With DFT-PBEsol, we obtain for GaAg3 (space group Pm-3m) a N(E) within ~0.4 eV of EF of 0.328 states/eV per atom.
With DFT-r2SCAN, we obtain for a C-for-Ge substitution in hafnium titanium germanide HfTi₉Ge₆ (space group P312) (1-in-12 replacement) a N(E) within ~0.4 eV of EF of 0.680 states/eV per atom.